First-principles data

When selenium incorporated on the chlorine sublattice in francium cadmium chloride FrCdCl3 (P6_3/mmc) (1 in every 18 substituted) is calculated with PBEsol, the total magnetic moment per cell is 0.999 μ_B and the max. atomic spin moment ms is 0.496 μ_B. We ran r2SCAN+rVV10 on oxygen incorporated on the fluorine sublattice (4-fold site) in cesium lead fluoride CsPb2F5 (I4/mmm) (1 in every 20 substituted) (remark: doubtful: the moment doesn't fit the electron count, so bands are partly filled on this k-mesh) and found that its total magnetic moment per cell is 0.778 μ_B and its max. atomic spin moment ms is 0.375 μ_B. We ran mTASK on a neutral vacancy on the chlorine sublattice (6-fold site) in rubidium sodium iridium chloride Rb2NaIrCl6 (I4/m) (periodic cell with 30 atoms) and found that its total magnetic moment per cell is 1.011 μ_B and its max. atomic spin moment ms is 0.702 μ_B. When platinum incorporated on the niobium sublattice in niobium pentoxide (C2/m) (1 in every 8 substituted) is calculated with WC, the total magnetic moment per cell is 1 μ_B and the max. atomic spin moment ms is 0.438 μ_B.